Calculated properties

LAK ΔSCF on r2SCAN geometries gives a Ga atom (neighbours O at 1.83, 1.88 and 1.93 Å; H at 1.53 Å; nearest metal In at 2.99 Å; 1.53 Å from the defect) at an O vacancy holding two H (charge 0; as two H on metals; the missing O was bonded to 1 In, 1 Ga and 1 Zn; nearest metals Ga at 2.0 Å, Zn at 2.2 Å, In at 2.2 Å, Ga at 3.0 Å and Zn at 3.7 Å) in a-InGaZnO4 (low density, 4.75 g/cc) (remark: not checked against measurements; a learned potential made the glass) a Ga 2p XPS binding energy shift vs. the mean over Ga atoms in the defect-free film of -0.12 eV.